Calculations on CoRh4 (C2/m, no. 12) with HSE06 yield a theoretical energy gap of 0.00 eV.
Calculations on the (110) surface of Zr3FeCu (C2/m) (9.1 Å film) with HSE06 yield a theoretical energy gap of 0.00 eV.